Simulation summary

Q: What does MACE-MPA-0 (machine-learned potential) give for h-WO<sub>3</sub> in P6/mmm (at 8 GPa)?
A: The enthalpy relative to the P4/ncc structure is 84.14 meV/atom.